Computed values

Q: What does GGA-PBEsol give for orthorhombic HfTiGe2Si2(110) [#22] (4.4 Å thin film)?
A: The WF is 4.32 eV.

Q: What does GGA-PBEsol give for Pb substituting for In (Pb_In) in triclinic InGaAl2Sb4 [#1] (on 1 of 4 sublattice sites)?
A: The unit-cell edge length a is 4.413 angstrom, the lattice parameter b is 7.680 angstrom, the unit-cell parameter c is 7.683 angstrom, the average distance from the impurity site to the 4 nearest atoms is 2.929 angstrom and the volume change per atom is 1.224 %.